Computed values

crystal; space group; system; theory; remark; result
baddeleyite-type hafnium dioxide; -; W_Hf-Si_Hf associate, charge +2, C1 symmetry, local vibrational mode: the highest of 2, mainly a stretch of O-Si; r2SCAN; its lab check passed, but had no case like this; "harmonic vibrational frequency 951 cm⁻¹; ω_harm (defect ²⁸Si → ³⁰Si) 945 cm⁻¹; harmonic frequency ω with an O atom 1.64 Å away from the defect's Si labeled as ¹⁸O instead of ¹⁶O 913 cm⁻¹"
gas-phase dissociative ionization e⁻ + NiH(acac) → NiH⁺ + acac + 2 e⁻; -; acac: acetylacetonato; PBE0-D3(BJ)//ωB97X-D3(BJ); not checked against measurements; thermochemical reaction threshold ΔE(0 K) 12.05 eV
hexagonal germanium oxide; -; As_O defect; DD-RSH-CAM; this method missed its lab check on levels; emission FWHM at room temperature for hole capture in charge state -1 0.64 eV
elemental silicon (Si); -; Au_Si-Al_Si associate, charge -1, spin 1/2, about Cs symmetry, nucleus: Si with 4 Si at 2.35 to 2.37 Å, 2.36 Å from the atom with the most spin, mean of 2 alike; HSE06; -; "spin density integrated over the atom's Voronoi cell 0.038 electrons; atomic s spin population ρ_s (PAW sphere) 0.002 electrons; PAW-sphere p spin population of the atom 0.009 electrons; N_d↑ − N_d↓ in the atom's PAW sphere 0.003 electrons"
free pair of neutral helium and yttrium atoms; -; lowest of the calculated electronic states; scalar-relativistic r2SCAN; -; "relative energy E_rel of the second-lowest vs. the lowest electronic configuration found at 0.3 Å 0.10 eV; relative energy E_rel of the second-lowest vs. the lowest electronic configuration found at 0.35 Å 0.71 eV; relative energy E_rel of the second-lowest vs. the lowest electronic configuration found at 0.4 Å 0.89 eV; relative energy E_rel of the second-lowest vs. the lowest electronic configuration found at 0.45 Å 0.92 eV; relative energy E_rel of the second-lowest vs. the lowest electronic configuration found at 0.5 Å 0.84 eV; relative energy E_rel of the second-lowest vs. the lowest electronic configuration found at 0.6 Å 0.63 eV"
polar Pca2₁ phase of Hf0.5Zr0.5O2 with 3.12 cat.% Lu and 3.12 cat.% Ta; -; all stresses relaxed to zero, one SQS model Hf15Zr15LuTaO64, homogeneous (not domain-wall) switching with polar and spacer layers swapped; r2SCAN+rVV10; "this method missed its lab check; another path to the same state is lower; real films switch at far lower fields"; "theoretical intrinsic coercivity from the steepest slope of the polarization-reversal path, forward 15.4 MV/cm; E_c,int from the path's maximum slope, backward direction 16.1 MV/cm"
hafnium zirconate (HfZrO4); P-1; Gd_Zr defect, ordered alloy; DD-RSH-CAM; this method missed its lab check; "highest stable charge q 1 e; lower end of the stable charge-state range -1 e"
the aqueous equilibrium [MoOF2(OH)(H2O)2] + HF ⇌ [MoOF3(H2O)2] + H2O; -; -; ωB97M-V/SMD//B3LYP-D4 with no outer waters; "not checked against measurements, and ωB97M-V/SMD's mean absolute error on binding constants is 8.1 log units; a structure keeps a stray imaginary mode"; "decadic logarithm of K_eq at 25 °C 7.1; standard Gibbs free energy of reaction at 25 °C -40.3 kJ/mol"
amorphous In-Ga oxide (In:Ga = 2:1); -; "In atom (bonded to 5 O; to 6 O without the defect; 2.63 Å from the defect) at an O vacancy (charge +2; the missing O was bonded to 2 In and 2 Ga; nearest metals Ga at 2.2 Å, In at 2.6 Å, In at 2.7 Å, Ga at 2.7 Å and Ga at 3.4 Å)"; r2SCAN; "not checked against measurements; a learned potential made the glass; without the cell's charged background, about 0.2 eV higher per unit of positive charge; with the core hole its sign may differ"; "initial-state In 1s core-level binding energy shift relative to the In average in the defect-free film 0.23 eV; initial-state In 1s core-level shift (CLS) from the same atom's binding energy in the pristine structure 0.20 eV"
aqueous conversion of [Zn(CH5N)(H2O)5]²⁺ (octahedral, singlet, ligand bound by 1 amine N) to [Zn(CH5N)(H2O)3]²⁺ (tetrahedral, singlet, ligand bound by 1 amine N); -; "balanced by liquid water; ligand, in any protonation state: methylamine"; ωB97M-V/SMD//B3LYP-D4 with no outer waters; not checked against measurements; standard Gibbs energy change at 25 °C 16.2 kJ/mol
CH2-bridged OSG (SiCOH) with CH2 at 25% of the bridging sites (modeled as Si32C16O48H32); -; reaction Si-C + H2O → Si-OH + H-C of one molecule with one Si-C bond, one bond selected for low E_product, r = 1.87 Å, θ(Si–C–X) = 107°/111°/116°, nearest neighbors of attacked Si: 2 O and 2 C, of leaving C: 2 H and 2 Si; transition-state theory on r2SCAN+rVV10; "not checked against measurements; the glass is a bond-switching model; no tunnelling or back reaction"; "log10 prefactor (s⁻¹, incl. ZPE term, 25 °C) 13.5; log10(k/s⁻¹) at 400 °C, with the molecule already next to the bond -4.4; base-10 logarithm of the per-bond reaction rate in s⁻¹ under equilibrium with the gas phase (p = 1 bar, T = 400 °C) -7.3; log10 prefactor (s⁻¹, incl. ZPE term, 400 °C) 12.2; log10(k/s⁻¹) at 900 °C, with the molecule already next to the bond 2.3; base-10 logarithm of the per-bond reaction rate in s⁻¹ under equilibrium with the gas phase (p = 1 bar, T = 900 °C) -1.8"
gaseous BMeCl; -; name: chloro(methyl)boron; ωB97M-V//ωB97X-D3(BJ); -; "B 2p character of the added electron's orbital in the geometry-optimised anion 40 %; B 2s character of the added electron's orbital in the geometry-optimised anion 31 %; Cl 3p character of the added electron's orbital in the geometry-optimised anion 8 %; H 1s character of the added electron's orbital in the geometry-optimised anion 5 %; excess-electron MO fraction outside the free atoms' occupied AO shells (optimized anion) 11 %; root-mean-square radius of the excess electron's orbital at the optimized anion geometry 1.9 Å"
pristine Co(0001); -; "bis(ethylcyclopentadienyl)ruthenium adsorbed on a full inhibitor layer of 3-hexyne (bound by hexyne → C6H9* + ½ H2; 3.4 per nm²), less one molecule per cell,, 1.47 nm² periodic slab, gas held at 10 Pa"; transition-state theory on rev-vdW-DF2//r2SCAN+rVV10; "not checked against measurements; with estimated vibrations"; log10 θ_mol,eq (fractional, non-reactive) at 250 °C -8.3
In-Ga-Zn oxide (amorphous, 1:1:4 metal atomic ratio); -; "In atom (bonded to 6 O; 3.52 Å from the defect) at an O vacancy holding one H (charge +1; as H on metal; the missing O was bonded to 1 In, 1 Ga and 1 Zn; nearest metals In at 1.8 Å, Zn at 2.5 Å, Ga at 2.6 Å, In at 3.2 Å and Zn at 3.4 Å)"; r2SCAN; "such values missed their lab check, which had only other elements; a learned potential made the glass"; "quadrupole coupling constant C_Q of ¹¹⁵In -207 MHz; quadrupolar asymmetry 0.66"
B substituting for Si at the (113) twin boundary in C54 TiSi2; -; 2.79 solute atoms per nm², with a the shortest axis and c the longest; r2SCAN; -; "minimum B–Si separation 2.03 Å; minimum B–Ti separation 2.46 Å; Bader charge q_B of the B impurity -1.95 e; dilation normal to the GB plane relative to the clean GB -0.20 Å"
amorphous Ga2O3; -; "O atom (bonded to 3 Ga; 3.61 Å from the defect) at an O vacancy holding one H (charge -1; as H on metal; the missing O was bonded to 3 Ga; nearest metals Ga at 1.1 Å, Ga at 1.6 Å, Ga at 2.5 Å, Ga at 3.1 Å and Ga at 3.4 Å)"; HSE06 on r2SCAN geometries; "such values missed their lab check; a learned potential made the glass; metals trap two of the electrons, and in HSE06 such forms are almost never as stable as charge +1"; C_Q(¹⁷O) 5.22 MHz
low-density amorphous InGaZnO4 (5.53 g/cm³); -; "H atom (neighbours Ga at 1.62 Å (which has 3 O), Zn at 1.84 Å (4 O); nearest O at 2.70 and 2.71 Å) at an O vacancy holding one H (charge -1; as H on metal; the missing O was bonded to 1 In, 1 Ga and 1 Zn; nearest metals Ga at 1.8 Å, Zn at 1.9 Å, In at 2.6 Å, Ga at 2.8 Å and Ga at 3.4 Å)"; LAK on r2SCAN geometries; "such values missed their lab check, which had only other elements; a learned potential made the glass; metals trap two of the electrons, and in HSE06 such forms are almost never as stable as charge +1"; "²H C_Q 0.070 MHz; quadrupolar asymmetry 0.31"
bare SrO-terminated tetragonal SrTiO3(001); -; etch step CH3F(g) → CH3 (on 1 O) + F (on 2 Sr) (CH3F breaking its C-F bond), periodic surface cell, 1.21 nm² in area; transition-state theory on rev-vdW-DF2//r2SCAN+rVV10; not checked against measurements; "log10 of the rate in s⁻¹ at which a free site reacts over the barrier with the gas at 1 Torr, 25 °C -20.5; log10 of the rate in s⁻¹ at which a free site reacts over the barrier with the gas at 1 Torr, 250 °C -10.7; log10 of the rate in s⁻¹ at which a free site reacts over the barrier with the gas at 1 Torr, 600 °C -5.3; log10 of the rate constant (s⁻¹) from the adsorbed state at 25 °C -15.9; log10 of the rate constant (s⁻¹) from the adsorbed state at 250 °C -3.9; log10 of the rate constant (s⁻¹) from the adsorbed state at 600 °C 2.6"
an O vacancy near the interface of amorphous La2O3 on amorphous SiO2; -; 1.8 Å into the amorphous La2O3 from interface 1, total charge 0, reaction: the O vacancy + H2 → 2 H on its cations; RPBE + transition-state theory with a kT/h prefactor; "one path at one site in one model; the products have a lower arrangement; a lower spin state wasn't relaxed; not checked against measurements"; "log10 k_−1 (k_−1 in s⁻¹, reverse step, ZPE-corrected) at 125 °C -18.8; log10 k_−1 (k_−1 in s⁻¹, reverse step, ZPE-corrected) at 400 °C -5.6"
the reaction WHCl4* + H* → WCl4* + H2* on W(110); -; -; rev-vdW-DF2; "this method missed its lab check; only an estimate, as no saddle converged"; activation energy relative to the separately adsorbed reactants 1.35 eV
In-Ga-Zn oxide (amorphous, 1:3:2 metal atomic ratio); -; Zn atom (bonded to 4 O at 1.93 to 2.01 Å), pristine, quenched model 5; LAK on r2SCAN geometries; "such values missed their lab check; a learned potential made the glass"; ⁶⁷Zn quadrupolar coupling constant C_Q 12.4 MHz
Zr5Ir3; P63/mcm; r2SCAN structure; LAK + Boltzmann transport with a constant mean free path; "the same calculation in r2SCAN missed its lab check; so anisotropic that a polycrystal's value can lie far from the mean"; "Hall carrier density at 295 K from the absolute value of the average Hall coefficient 1.52 ×10²² cm⁻³; Hall mobility per nanometre of carrier mean free path (T = 295 K) 2.17 cm² V⁻¹ s⁻¹"
rhombohedral aluminum trifluoride; -; Co_i defect; r2SCAN with HSE06 band edges; "a lower state may be missing; less sure for a partly filled d or f shell; an unsure finite-size correction; the host's gap may be too narrow"; "charge-state transition level (+1/+2) referenced to the VBM 5.24 eV; charge-state transition level (+1/+2) under the CBM 5.27 eV"
LiNi2Sn; Fm-3m; r2SCAN structure; PBEsol; the lattice has imaginary phonons at 295 K in one or more functionals; average Fermi velocity 6.14 ×10⁵ m/s